1. TaN(001)/a-HfO2/TaN(001) (+4.8 O/nm²), Ta atom (bonded to 2 O at 2.01 to 2.02 Å and 4 N at 2.11 to 2.38 Å; bonded to the added O; in the electrode's outer plane) at interstitial O (1.9 Å into the amorphous HfO2 from the electrode's outer plane) in a stack: LAK ΔSCF on r²SCAN geometries (remark: atoms' shifts narrowly missed their lab check; one small model of the interface; the stack has a lower, rebuilt form; includes a wider rearrangement of the stack) Ta 4f binding-energy shift from gaseous TaF5 (Fermi-level reference for the solid, vacuum-level reference for the gas) -11.40 eV, Ta 4f XPS peak shift on the binding-energy scale, measured from the mean position inside the defect-free electrode 0.38 eV